Calculated properties

With PBEsol, we obtain for CoRh6Pd (space group P4/mmm) a density ρ of 12.20 g/cm3, a mean nearest-neighbour distance of 2.626 Å, an a-axis lattice constant of 5.328 Å, a lattice constant c of 3.753 Å and a mean bond length between the Pd site and its 12 nearest neighbours of 2.682 Å. Calculations on C6H14N4O6 (space group P2_1/c) (+4.5% biaxial strain in the (100) plane) with rVV10 (remark: doubtful) yield an electron band mass of 7.30 m₀.